{"compound": "skutterudite Co2Ge3Te3", "system": "Sb dopant on a Te site, site (0.05, 0.6, 0.6), multiplicity 18, Wyckoff letter f", "method": "r2SCAN with HSE06 band edges", "remark": "further charges may be stable", "transition level above valence band (+1/-1) [eV]": 0.01, "transition level below conduction band (+1/-1) [eV]": 1.09}
{"compound": "C6H8Cl2O4Pb2 (011) surface", "space_group": "P2_1/c, no. 14", "system": "outermost layer Cl, subsurface Cl, half a plane of Pb, H, HO, H5O, C, PbH, C3O, C, CO and Cl, from the bulk band edges", "method": "r2SCAN+rVV10", "electron affinity [eV]": 3.19}
{"compound": "Ca3Ge4", "space_group": "P6_3/m, no. 176", "system": "In dopant on a Ge site, Wyckoff position 6h (0.37, 0.06, 0.25)", "method": "r2SCAN with HSE06 band edges", "transition level above valence band (0/-1) [eV]": 0.38, "transition level below conduction band (0/-1) [eV]": 0.32}
{"compound": "Co2(TeO3)F2 (001) surface", "space_group": "Pnma, no. 62", "system": "outermost layer Te, subsurface 2 O (out of O2F2), 2 F (out of O2F2), O and 2 Co, from the bulk band edges", "method": "HSE06", "electron affinity [eV]": 2.22}